Simulation summary

BBiNi [Pc, monoclinic]
functional: r²SCAN+rVV10
density: 9.22 g/cm³
energy above competing phases: 80 meV/atom
cohesive energy: 4.68 eV/atom
states at Fermi level: 0.32 per eV per atom

Cr3Pt [Pm-3n, cubic]
functional: r²SCAN
density: 10.45 g/cm³
cohesive energy: 4.18 eV/atom
states at Fermi level: 0.591 per eV per atom

BiCaNa [P4/nmm, tetragonal]
functional: r²SCAN
density: 4.89 g/cm³
energy above competing phases: 14 meV/atom
cohesive energy: 2.64 eV/atom

Mn2O5P [P2_1/c, monoclinic]
functional: r²SCAN+U
density: 3.97 g/cm³
energy above competing phases: 15 meV/atom
states at Fermi level: 0.08 per eV per atom

Hf6Ge [Cmcm]
functional: r²SCAN
density: 12.70 g/cm³
energy above competing phases: 155 meV/atom
cohesive energy: 6.16 eV/atom

Ag2GeHg2O5 [C2, monoclinic]
functional: r²SCAN+rVV10
density: 8.42 g/cm³
energy above competing phases: 128 meV/atom
cohesive energy: 3.29 eV/atom

Rh2Al2Bi [P3m1]
functional: r²SCAN+rVV10
density: 8.85 g/cm³
energy above competing phases: 33 meV/atom
cohesive energy: 5.23 eV/atom
states at Fermi level: 0.22 per eV per atom

InN2Sc [P-3m1, trigonal]
functional: r²SCAN
density: 6.50 g/cm³
energy above competing phases: 97 meV/atom
cohesive energy: 5.04 eV/atom

CaIr2O5 [C2/m, monoclinic]
functional: r²SCAN
density: 9.11 g/cm³
energy above competing phases: 156 meV/atom
cohesive energy: 5.20 eV/atom
states at Fermi level: 0.35 per eV per atom

RuSTe [Pca2_1, orthorhombic]
functional: r²SCAN+rVV10
density: 7.86 g/cm³
energy above competing phases: 76 meV/atom
cohesive energy: 4.59 eV/atom

Be2C2SSc2 [P6_3/mmc, hexagonal]
functional: r²SCAN
density: 3.37 g/cm³
energy above competing phases: 30 meV/atom
cohesive energy: 5.81 eV/atom

Ge3MoO8 [C2/m]
functional: r²SCAN
density: 6.21 g/cm³
energy above competing phases: 69 meV/atom
cohesive energy: 5.15 eV/atom

As3Ca2Fe2P [Pm, monoclinic]
functional: r²SCAN
density: 4.76 g/cm³
energy above competing phases: 28 meV/atom
cohesive energy: 3.96 eV/atom
states at Fermi level: 0.03 per eV per atom

TiSn2O4 [P42/mbc], no spin
functional: r²SCAN+rVV10
density: 5.47 g/cm³
cohesive energy: 5.58 eV/atom

ZnSiSb2 [I-42d], no spin
functional: r²SCAN+rVV10
density: 5.15 g/cm³
cohesive energy: 3.01 eV/atom

AlMoO4 [Cmmm]
functional: r²SCAN
density: 5.23 g/cm³
energy above competing phases: 41 meV/atom
cohesive energy: 6.00 eV/atom

Mg2S4Ti [Cmmm, orthorhombic]
functional: r²SCAN
density: 2.75 g/cm³
energy above competing phases: 28 meV/atom
cohesive energy: 4.42 eV/atom

As3Fe2Ta [P-6m2, hexagonal]
functional: r²SCAN+rVV10
density: 9.10 g/cm³
energy above competing phases: 83 meV/atom
cohesive energy: 4.81 eV/atom
states at Fermi level: 0.31 per eV per atom

Mg3WP4 [P-1]
functional: r²SCAN+rVV10
density: 4.27 g/cm³
energy above competing phases: 97 meV/atom
cohesive energy: 4.07 eV/atom

O6ReU [Pc, monoclinic]
functional: r²SCAN+rVV10
density: 6.82 g/cm³
energy above competing phases: 44 meV/atom
cohesive energy: 6.35 eV/atom

Bi2CrS4 [P2_1/m, monoclinic]
functional: r²SCAN+rVV10
density: 6.15 g/cm³
energy above competing phases: 61 meV/atom
cohesive energy: 3.62 eV/atom
states at Fermi level: 0.06 per eV per atom

CrFe2LuO6 [R3, rhombohedral]
functional: r²SCAN+U
density: 6.65 g/cm³
energy above competing phases: 57 meV/atom

GaLa3P4 [Cmc2_1, orthorhombic]
functional: r²SCAN+rVV10
density: 4.90 g/cm³
energy above competing phases: 52 meV/atom
cohesive energy: 5.18 eV/atom
states at Fermi level: 0.03 per eV per atom

ZnPtO2 [Pmn21]
functional: r²SCAN
density: 9.92 g/cm³
energy above competing phases: 51 meV/atom
cohesive energy: 4.24 eV/atom